Compound & System & Functional & Remark & Maximum energy along the proposed reaction path, relative to the gas-phase reactant [eV] \\
\hline
Al(CH$_{3}$)Cl$_{2}$(ads) → Al(CH$_{3}$)Cl(ads) + Cl(ads) on the Mo(110) surface & - & r²SCAN+rVV10//rev-vdW-DF2 & the same calculation in rev-vdW-DF2 missed its lab check; no saddle, as the path falls straight to the products; a reactant or product has no intact minimum; further bonds break past the saddle & -2.75 \\
O loss from adsorbed O$_{3}$ to give O$_{2}$* and O* on Ru(0001) after preadsorption of 1.3 C5H5 per nm² & lateral cell area: 1.59 nm² & rev-vdW-DF2 & this method missed its lab check on clean surfaces' barriers; no saddle, as the path falls straight to the products; a reactant or product has no intact minimum; further bonds break past the saddle & -3.53 \\